DFT results

Calculations on one H2 molecule in Sc2O3 in the amorphous state (at one cell's bottleneck, in a ring of 4 Sc and 4 O atoms, centred 1.4 Å from the nearest atom of the undisturbed glass, closest contact H to O 1.59 Å) with PBE0-D3(BJ) on r2SCAN+rVV10 geometries (remark: not checked against measurements; a learned potential made the glass; bonds of the glass change; for the intact gas, which may also react with the glass; a lower path may be missing) yield an activation energy for permeation, from the gas phase to the top of the easiest path through the glass of 2.00 eV and an energy barrier for diffusion along the easiest path through the glass (highest point minus lowest-energy site) of 1.88 eV. With DFT-PBEsol, we obtain for the band of the N-H stretch of hydrogen-bonded NH bonded to two Si (the lower in wavenumber of 2 such; one mode per cell) at the reacting site after the step N-H* + SiCl4 → N-SiCl3* + HCl on β-Si3N4(0001) with 6.0 NH2 and 6.0 NH per nm² (1.5 nm² cell) (remark: the product may have lower forms) an average length of the stretching bonds of 1.069 Å. Calculations on a single Ag adatom on Ta(110) under 3% of biaxial tension with transition-state theory on r2SCAN+rVV10 (remark: not checked against measurements; the program warned about an electronic state) yield a hop frequency per pathway in the easiest direction at 25 °C of 8.3e+06 s⁻¹, a hop frequency per pathway in the easiest direction at 100 °C of 8.6e+07 s⁻¹, a hop frequency per pathway in the easiest direction at 250 °C of 1.2e+09 s⁻¹ and a hop frequency per pathway in the easiest direction at 400 °C of 5.4e+09 s⁻¹. With DFT-r2SCAN, we obtain for an arsenic substitutional on lanthanum in cubic La2O3 in No. 206 (lattice site of multiplicity 8 and Wyckoff letter a, bonded to 6 O, bond lengths averaging 2.45 Å) an arsenic Bader net charge at a total defect charge of +2 of 2.76 e and an arsenic Bader net charge at a total defect charge of 0 of 1.73 e. With PBEsol on rescaled r2SCAN geometries, we obtain for a freestanding 1.86 nm (0001) film of Ti in No. 194 (8-atomic-layer film with current flowing along [1-100] at 300 K) (remark: not checked against measurements; functionals differ widely on its moments) a ballistic conductance per unit width at E − E_F = -0.2 eV of 18.5 G₀/nm, a ballistic conductance per unit width at E − E_F = -0.1 eV of 18.4 G₀/nm, a ballistic conductance per unit width at E − E_F = +0.1 eV of 21.3 G₀/nm and a ballistic conductance per unit width at E − E_F = +0.2 eV of 23.7 G₀/nm. With r2SCAN+rVV10 on rescaled rev-vdW-DF2 geometries, we obtain for Nb substituting for one Ru atom in the first layer of the Ru(10-11) surface (remark: the same calculation in rev-vdW-DF2 missed its lab check on pure metals) a substitution energy E_sub (Nb on the Ru site, elemental solid reference states) of -1.04 eV and a seg. energy (ref. like site at depth 4.4 Å, negative favors this site) of -0.40 eV. Calculations on a Si dangling bond (backed by three Si, a model of the Pb1 centre) with added Br (charge 0; at the interface; nearest its centre are Br at 1.1 Å, Si at 1.1 Å and Si at 2.6 Å) in a stack of SiO2/Si(001) interface with PBEsol on HSE06 geometries (remark: atoms' shifts narrowly missed their lab check; one small model of the interface) yield a change in initial-state Si 2p binding energy caused by the defect at one atom 1.1 Å from its centre of 0.63 eV, a change in initial-state Si 2p binding energy caused by the defect at one atom 2.6 Å from its centre of -0.10 eV, a defect-induced initial-state Si 2p binding-energy shift averaged over 2 atoms 3.0 Å from the defect center of 0.04 eV, a defect-induced initial-state O 1s binding-energy shift averaged over 2 atoms 3.4 Å from the defect center of -0.07 eV, a change in initial-state O 1s binding energy caused by the defect at one atom 3.6 Å from its centre of 0.07 eV and a change in initial-state Si 2p binding energy caused by the defect at one atom 3.6 Å from its centre of 0.02 eV. Calculations on a surface O atom (bonded to 2 Hf, and to C of the adsorbate; level with the adsorbate-free surface's top heavy atom) beside intact adsorbed EtCOOH on bare m-HfO2(-111) surface (at a coverage of 0.76/nm²) with r2SCAN ΔSCF on r2SCAN+rVV10 geometries (remark: its lab check passed, but had no case like this; at best metastable, as a reacted form is lower; a bond of the surface opens) yield an O 1s BE (vs. E_vac of the adsorbate-free surface, one-point calibration to experiment) of 536.79 eV, an O 1s CLS relative to the substrate component of 1.31 eV, an O 1s CLS in the initial-state approximation, relative to the substrate peak of 0.68 eV and a final-state relaxation term in BE(O 1s) − BE(substrate O 1s) of 0.63 eV. With ωB97M-V//r2SCAN+rVV10, we obtain for the reaction Ca* + WCl6(g) → [1 W in Ca's place, with 4 Cl adsorbed]* + CaCl2(g) at a top Ca atom (originally bonded to 5 O) on bare CaO(100) (1.37 nm² cell) (remark: not checked against measurements) a conversion reaction energy of -6.21 eV. Calculations on a Ga atom (bonded to 4 O; 3.12 Å from the defect) at interstitial H (charge +1; as a hydroxyl; nearest metals Ga at 2.5 Å, Ga at 2.5 Å, Ga at 2.7 Å, Ga at 2.9 Å and Ga at 3.1 Å) in amorphous Ga2O3 with DFT-r2SCAN (remark: such values missed their lab check; a learned potential made the glass) yield a ⁷¹Ga NMR quadrupolar coupling parameter C_Q of -16.3 MHz and a quadrupolar asymmetry of 0.56. Calculations on a surface Zr atom (bonded to 6 O, and to O of the adsorbate; 1.5 Å below the adsorbate-free surface's top heavy atom) beside intact adsorbed tBuCOOH on OH-terminated m-ZrO2(-111) (4.5 bridging OH nm⁻²) (at a coverage of 0.75/nm²) with r2SCAN ΔSCF on r2SCAN+rVV10 geometries (remark: its lab check passed, but had no case like this; at best metastable, as a reacted form is lower; less sure for a transition metal in a compound) yield a Zr 3d5/2 CLS relative to the substrate component of -0.11 eV, a Zr 3d5/2 CLS in the initial-state approximation, relative to the substrate peak of -0.22 eV and a final-state relaxation term in BE(Zr 3d5/2) − BE(substrate Zr 3d5/2) of 0.11 eV. With DFT-r2SCAN, we obtain for Si at the Σ11 (332)[1-10] symmetric tilt grain boundary in fcc Cu (one solute atom per 1.20 nm²) (remark: not checked against measurements) a ΔE_seg,FS from substitutional bulk Cu, solute in as-cleaved position, negative if bound of -0.46 eV. With RPBE//rev-vdW-DF2, we obtain for the splitting of surface-bound Si3H8 into adsorbed SiH3SiHSiH3 and one hydrogen adatom on the silicon-terminated (111) face of NiSi2 precovered with 15.6 nickel atoms per square nanometer (simulation cell of 1.15 nm² in the surface plane) (remark: not checked against measurements; an adsorbate has partly split; it may split as it lands; the surface itself rearranges; an adsorbed state may be short-lived) a reaction energy with each species adsorbed separately of 0.41 eV. With harmonic transition-state theory on r2SCAN+rVV10//rev-vdW-DF2, we obtain for the conversion of molecularly adsorbed O2 to 2 surface-bound O atoms on Si-terminated WSi2(112) (tetragonal phase, preadsorbed O areal density 12.9 nm⁻²) (simulation cell of 1.24 nm² in the surface plane) (remark: the same calculation in rev-vdW-DF2 missed its lab check on clean surfaces' barriers; the surface itself rearranges; the layer rearranges into a higher form than its reference, and a lower one may exist; it may split as it lands; may include a further rebuilding of the surface) a log10 of the forward rate coefficient in s⁻¹ at 200 °C of 7.0, a log10 of the forward rate coefficient in s⁻¹ at 300 °C of 8.1 and a log10 of the forward rate coefficient in s⁻¹ at 400 °C of 8.9. Calculations on a vacancy–lanthanum defect pair (V_O–La_Al) in α-Al2O3 in No. 167 (μ_tot(q = +3) = 1 μB, μ_tot(q = +2) = 0 μB) with DFT-HSE06 yield a (3+/2+) CTL above the VBM of 0.23 eV and a (3+/2+) CTL below the CBM of 7.88 eV. With HSE06 on r2SCAN geometries, we obtain for wurtzite-structure CdSe (P6₃mc) with an Ga concentration of 1.1×10²¹ cm⁻³, i.e. 6.25% of the Cd replaced (neutral dopants in a periodic supercell, lattice constants fixed at the undoped r2SCAN+rVV10 values, without SOC) (remark: not checked against measurements) a spectral weight retained by the unfolded band at E_F of 52 %, a relative Ga weight in the band's Fermi-surface states of 25 % and a contribution of the replaced host atom to the band at the Fermi surface before doping of 2.8 %. Calculations on an H atom (of a hydroxyl; nearest O at 0.971 and 2.14 Å; its O has Ga at 2.03 Å (which has 5 O), Ga at 2.10 Å (5 O), In at 2.31 Å (6 O)) at interstitial H (charge +1; as a hydroxyl; nearest metals Ga at 2.5 Å, In at 2.6 Å, Ga at 2.6 Å, Ga at 2.7 Å and In at 2.8 Å) in non-crystalline In-Ga oxide of metal composition In:Ga = 1:1 with HSE06 on r2SCAN geometries (remark: such values missed their lab check, which had only other elements; a learned potential made the glass; includes a lasting rearrangement of the glass) yield a ²H quadrupole coupling C_Q (eQV_zz/h) of 0.276 MHz and a quadrupolar asymmetry of 0.04. With DFT-HSE06, we obtain for B on N's site next to a vacancy of N in h-BN in P63/mmc (at the measured lattice, charge 0, spin 1/2, about Cs symmetry, nucleus: B with 3 B at 1.58 to 1.63 Å, part of the defect and with the most spin) an e²qQ/h for ¹¹B of 4.60 MHz, a η_EFG of 0.36, a site spin magnetisation (Voronoi-cell integration) of 0.386 electrons, a s-projected spin magnetization within the atom's PAW sphere of 0.007 electrons and a site-projected net spin of p character (PAW sphere) of 0.171 electrons. With DFT (LDA), we obtain for polar orthorhombic (Pca21) ZrO2 with Ti on 12.5% of the cation sites (biaxially strained (-2%) (001) film, single Zr28Ti4O64 SQS, coherent polarization reversal by exchange of the polar and nonpolar spacer layers) (remark: the same calculation in r2SCAN+rVV10 missed its lab check; real films switch at far lower fields) an intrinsic coercive field for forward switching, from the steepest slope of the energy path of 11.3 MV/cm and an intrinsic switching field from the maximum slope of the energy path, backward of 10.9 MV/cm. With RPBE//rev-vdW-DF2, we obtain for the nitrogen adatom on the (111) face of iridium with a pre-existing C5H5 adlayer of 1.9 rings per nm² (simulation cell of 1.61 nm² in the surface plane) (remark: the same calculation in rev-vdW-DF2 missed its lab check on clean surfaces; the layer has a lower arrangement that the search missed) a ΔE_f [NH3(g)/H2(g) reference] of 0.97 eV. With r2SCAN+rVV10//rev-vdW-DF2, we obtain for SiH3SiH2SiH2 adsorbed on the Si-terminated NbSi2(10-12) surface pre-covered by 5.2 I nm⁻² (simulation cell of 1.53 nm² in the surface plane) (remark: the same calculation in rev-vdW-DF2 missed its lab check on clean surfaces; the layer rearranges into a higher form than its reference, and a lower one may exist; an adsorbed state may be short-lived) a weakening of adsorption relative to the clean surface (positive if weaker) of 1.02 eV. With HSE06 on r2SCAN geometries, we obtain for Sc_Si at the C core of the vacancy-type Frank partial in SiC in No. 186 (polytype 4H, Burgers vector b = 1/4[0001], line sense ⟨11-20⟩, fault lying in (0001), best core structure located, defects 12.3 Å apart along the core) (remark: the same calculation in r2SCAN missed its lab check in Si; the clean core has a lower form, which was corrected for) a binding energy to the dislocation in charge state -1 (positive = attractive) of 2.42 eV and a binding energy to the dislocation in charge state 0 (positive = attractive) of 3.39 eV. Calculations on Hf0.5Zr0.5O2:(Gd,F) in the polar Pca2₁ phase, 12.5% cation-site Gd and 6.25% anion-site F (fully relaxed, single Hf14Zr14Gd4O60F4 SQS) with r2SCAN+rVV10 (remark: not checked against measurements) yield an average high-frequency dielectric constant ε_∞ of 4.69. Calculations on the band of the C-C stretch of CH bonded to two C and Mg (the lower in wavenumber of 2 such; one mode per cell) at the reacting site after the step O-SiMe3* + MgCp2 → O-Mg(C5H5)* + Si(C5H5)Me3 (earlier: SiMe3(NMe2) binds at O-H and loses NMe2 as HNMe2) on α-cristobalite SiO2(101) with a single-silanol density of 4.9 nm⁻² (lateral cell size 1.6 nm²) with DFT-PBEsol (remark: not checked against measurements; the product may have lower forms; rough, from few k-points) yield an I_IR per cell (in-plane, x + y) of 0.6 km/mol. With DFT-r2SCAN, we obtain for interstitial Pt in InAlP2 in P-4m2 a nearest-neighbour distance d_NN of Pt (neighbour: P), charge +2 of 2.17 Å, a nearest-neighbour distance d_NN of Pt (neighbour: P), charge +1 of 2.25 Å and a nearest-neighbour distance d_NN of Pt (neighbour: P), charge 0 of 2.35 Å. Calculations on a W atom (bonded to 5 Cl, and to Co and 2 Si of the surface) of intact adsorbed WCl5 on CoSi2(111) without adsorbates, its outer trilayer consisting of one Co plane between two Si planes (at a coverage of 0.91/nm²) with RPBE ΔSCF on r2SCAN+rVV10 geometries (remark: its lab check passed, but had no case like this; may be in another magnetic state; its calibration, in a metal, may not carry over; at best metastable, as a reacted form is lower; less sure for a transition metal in a compound) yield a W 4f7/2 BE (vs. E_F, one-point calibration to experiment) of 32.11 eV. With DFT-r2SCAN, we obtain for Cl migration by the interstitial mechanism in RhSi in Pnma (at rest Cl takes a site of Si and pushes that atom out, at the highest saddle for diffusion along [010], Cl next to 3 Si and 2 Rh, host Si displaced off the lattice sites) a closest Cl-Si contact of 2.15 Å, a closest Cl-Rh contact of 2.29 Å, a distance from Cl to the nearest ideal Si lattice site (vacant) of 1.36 Å and a jump length λ of the chlorine atom of 2.25 Å. Calculations on the reaction SiCl4(g) → SiCl3* + Cl* (dissociative adsorption) at two top atoms that face each other across a trough (bare Si and bare Si) on otherwise H-passivated Si(110) surface (1.25 nm² slab cell) with HSE06-D3(BJ)//r2SCAN+rVV10 (remark: r2SCAN+rVV10 missed its lab check on barriers) yield a forward reaction barrier from the adsorbed state of 0.59 eV, a transition-state energy relative to the separated reactants of 0.11 eV, a barrier for the reverse reaction of 2.60 eV and a maximum uphill energy along the reaction pathway, from any state to any later one of 0.59 eV. Calculations on the gas-phase reaction Ru(C2H5)Cp(CO)2 + SiF(OH)(OSiH3)2 → Ru(OSiF(OSiH3)2)Cp(CO)2 + C2H6 (second reactant: a molecular model of a silanol beside a fluoride; surface modeled: silica) with ωB97M-V//ωB97X-D3(BJ) (remark: not checked against measurements; one step's saddle wasn't found in DFT) yield a relative enthalpy ΔH of the singlet TS in step 1 of 2 at 298 K (separated reactants as zero) of 107.8 kJ mol⁻¹. Calculations on the Si vacancy near the interface of a SiO2 layer on 4H-SiC(11-20) (d = 0.7 Å into 4H-SiC (interface 1), bonds to 3 C + 1 O) with DFT-HSE06 (remark: one site in one model; one charge is only metastable; not converged with the cell's size; this method missed its lab check; includes rebonding) yield a vertical transition level for charge -4 to -3 above the VBM of 4H-SiC of 3.53 eV, a reorganization energy in the final charge state, q = -4 → -3 of 0.71 eV and a configuration coordinate displacement ΔQ for the -3/-4 transition of 4.1 amu^½ Å. Calculations on the Ruddlesden-Popper phase Ca4Ti3O10 ((001) film at +2% biaxial strain, space group Pc, the ideal Ruddlesden-Popper cell's axes a ≤ b) with DFT (LDA) (remark: the same calculation in PBEsol on the r2SCAN+rVV10 structure missed its lab check; the Ruddlesden-Popper cell can't hold tilts that may lower it) yield an aa component of the electronic dielectric tensor of 5.49, an ε^∞_bb of 5.49 and an optical permittivity ε_∞ along c of 5.42. Calculations on Mg on Zn's site next to W on In's site in InGaZnO4 in P2/m (Ga and Zn ordered in rows, charge +1, spin 1, on the In site with 6 O at a mean 2.19 Å, about C1 symmetry, nucleus: Zn with 4 O at 1.96 to 2.04 Å, 3.55 Å from the atom with the most spin) with DD-PBE0 on HSE06 geometries (remark: sensitive to the k-mesh) yield a ⁶⁷Zn quadrupolar coupling constant C_Q of 7.93 MHz and a site spin magnetisation (Voronoi-cell integration) of 0.002 electrons.